{"compound": "Ca2AsF", "space_group": "P-3m1", "method": "HSE06@PBE", "calculated band gap [eV]": 0.6}
{"compound": "Mo2NbS4SeTe", "system": "2D form", "method": "GFN1-xTB (tight binding)", "calculated band gap [eV]": 0.0}
{"compound": "Pb3O2S", "space_group": "P-3m1", "method": "HSEsol", "calculated band gap [eV]": 0.0}
{"compound": "lithium bismuthide", "space_group": "No. 194", "method": "PBE", "calculated band gap [eV]": 0.0, "expt.": "Li3Bi (Fm-3m): band gap 0.7 eV (thermal gap)"}